DFT results

TiPtAuZn [I-4m2] | r2SCAN meta-GGA | volume: 15.6 Å³/atom
Au2In3Sn [R3m] | HISS | density of states within about 0.2 eV of the Fermi level: 0.311 states/eV per atom
Ta5Co [Cmmm] | HSE06 hybrid DFT | calculated band gap: 0.00 eV
rosiaite-type CaSb2O6, -1.5% biaxial strain parallel to (0001) | PET-OMat-S+D3(BJ) (machine-learned potential) | mean lattice thermal conductivity at 300 K: 11.83 W/(m K) | lattice thermal conductivity across the c axis at 300 K: 14.62 W/(m K) | lattice thermal conductivity along the c axis at 300 K: 6.266 W/(m K) | mean lattice thermal conductivity at 300 K with a single isotope of each element: 11.96 W/(m K)
LaLuP2 [P4/mmm] | DFT (PBEsol) | formation energy: -1.49 eV/atom
YTeI [Pmmn] | HSE06+D3 | volume: 39.2 Å³/atom
BaNbO3 [Cmmm], cell parameters taken from SrNbO3 | HSE06 hybrid DFT | calculated band gap: 0.00 eV
ordered RbI0.5Cl0.5 [Amm2] | PET-OMAD-S (machine-learned potential) | formation energy: -1.75 eV/atom
Sc6IrRu3Tl2 [I4mm] | PET-OMat-S (machine-learned potential) | formation energy: -0.59 eV/atom
ZrNbSiC [P-6m2] | r2SCAN meta-GGA | formation energy: -0.75 eV/atom
Zr5MoN6 [P-3m1] | HSE06 hybrid DFT (remark: doubtful: it includes the strain energy of another functional's geometry) | formation energy: -1.54 eV/atom
HfRuPdGa [I-4m2] | HSE06 hybrid DFT | calculated band gap: 0.00 eV